Simulation summary

Calculations on a Be dopant on an Al site neighboring a Si dopant on an Al site in AlN (charge +1, spin 1/2, about Cs symmetry, nucleus: Be with 3 N at 1.70 to 1.78 Å, part of the defect, 2.59 Å from the atom with the most spin) with DD-PBE0 on HSE06 geometries yield an isotropic part of the beryllium-9 hyperfine coupling tensor of 1.57 MHz, an axial component b of the beryllium-9 hyperfine tensor (A∥ = A_iso + 2b) of -0.62 MHz, a quadrupole interaction constant eQV_zz/h for ⁹Be of 2.02 MHz and a Voronoi atomic spin population ρ of 0.010 electrons.